When Au2AgSn4 (R-3m) is calculated with AM05, the average DOS within approximately ±0.2 eV of the Fermi level is 0.411 states/eV per atom.